Calculated properties

Task: estimate the r2SCAN meta-GGA result for CsPaOsO6 (Imma).
Answer: electronic density of states N(EF) with SO coupling 0.40 per eV per atom

Task: estimate the r2SCAN meta-GGA result for In13Ir4Ba2 (Cmc2_1).
Answer: electronic density of states N(EF) with SO coupling 0.29 per eV per atom

Task: estimate the r2SCAN meta-GGA result for PtIrMg4Si2 (P-6m2).
Answer: electronic density of states N(EF) with SO coupling 0.16 per eV per atom and E_coh (SOC) 4.12 eV/atom

Q: What does r2SCAN meta-GGA give for Hf2CrIr (P4/mmm)?
A: The electronic density of states N(EF) with SO coupling is 0.59 per eV per atom and the E_coh (SOC) is 5.98 eV/atom.